Calculated properties

Task: estimate the transition-state theory on optB88-vdW//r²SCAN+rVV10 result for the reaction O-H* + Hf(OiPr)4 → O-Hf(OiPr)3* + iPrOH (Hf(OiPr)4 = tetraisopropoxohafnium) on amorphous Ta$_{2}$O$_{5}$ with 4.7 OH/nm² (supercell area 1.27 nm², p$_{gas}$ = 10 Pa) (remark: r2SCAN+rVV10 missed its lab check on sticking probabilities; an upper limit; no saddle was found; one patch of a glass that a learned potential made; the path is probably at a poor site; the slab has a lower form).
Answer: base-10 logarithm of the reactive sticking coefficient, 250 °C 0.0

Q: What does transition-state theory with Eckart tunneling on ωB97M-V//ωB97X-D3(BJ) give for the gas-phase silylation InF3 + SiH4 → In(SiH3)F2 + HF (remark: not checked against measurements)?
A: The log₁₀ reaction probability per collision (100 °C, high-pressure limit) is -15.1, the log₁₀ reaction probability per collision (200 °C, high-pressure limit) is -12.6, the log₁₀ reaction probability per collision (300 °C, high-pressure limit) is -10.9 and the log₁₀ reaction probability per collision (400 °C, high-pressure limit) is -9.7.

Q: What does transition-state theory on HSE06-D3(BJ)//r²SCAN+rVV10 give for the reaction [C4H9O3P]H* + Mo(NtBu)2(NMe2)2 → [C4H9O3P]Mo(NtBu)2(NMe2)* + HNMe2 (Mo(NtBu)2(NMe2)2 = bis(tert-butylimido)bis(dimethylamido)molybdenum) at a full inhibitor layer of butylphosphonic acid (bound by BuPO3H2 + OH* → PC4H10O3* + H2O; 5.4 per nm²), less one molecule per cell, on amorphous Al$_{2}$O$_{3}$ with 7.2 OH/nm² (supercell area 1.11 nm², p$_{gas}$ = 10 Pa) (remark: not checked against measurements; an upper limit; one patch of a glass that a learned potential made; the reference layer relaxed to a lower form; the slab has a lower form; with estimated vibrations)?
A: The base-10 logarithm of the reactive sticking coefficient, 250 °C is 0.0.

Task: estimate the transition-state theory on optB88-vdW//r²SCAN+rVV10 result for the reaction O-H* + MoO2Cl2 → O-MoO2Cl* + HCl at a full inhibitor layer of aniline (bound by aniline + OH* → C6H6N* + H2O; 2.7 per nm²), less one molecule per cell, on a-MoO$_{3}$ surface (4.1 OH nm⁻²) representing the native oxide of molybdenum (supercell area 1.46 nm², p$_{gas}$ = 10 Pa) (remark: not checked against measurements; from a constrained structure, not a true saddle; one patch of a glass that a learned potential made; with estimated vibrations).
Answer: base-10 logarithm of the reactive sticking coefficient, 400 °C -2.6